DFT results

amorphous SiO2 surface bearing 4.1 OH groups per nm², reaction O-H* + O-ZrCl3* → (O)2ZrCl2* + HCl (later ligand exchange; following O-H* + ZrCl4 → O-ZrCl3* + HCl; the grafted Zr is bonded to one O and one OH of the surface), 1.45 nm² slab cell / ωB97M-V//r2SCAN+rVV10 (remark: r2SCAN+rVV10 missed its lab check on barriers; a higher saddle may lie on the way; one patch of a glass that a learned potential made; the saddle may be that of another motion) / Ea 0.57 eV / Ea,rev (from adsorbed products) 0.02 eV / overall barrier height, largest energy difference between any state and a later, higher one, counting desorption 0.84 eV
H-terminated Si(100)-(2×1), one H per dimer atom, etch step (*Si)2(*SiH)SiF + HF(g) + NH3(g) → (*Si)(*SiH)SiF2 + *SiH + NH3(g) (HF breaking the Si-Si back bond, with NH3 as the proton's relay), lateral cell area of 1.18 nm² / r2SCAN+rVV10 (remark: this method missed its lab check on barriers) / activation energy from the adsorbed state 0.82 eV / TS energy relative to separated reactants -0.25 eV / reverse activation barrier relative to the adsorbed products 0.90 eV